Computed values

- intergranular diffusion of hydrogen along the Σ3(112)[1-10] symmetrical tilt boundary of bcc molybdenum: RPBE (remark: the same calculation in r2SCAN missed its lab check) E_segr vs the solute in its ground-state site in bulk Mo (<0 = bound) -0.52 eV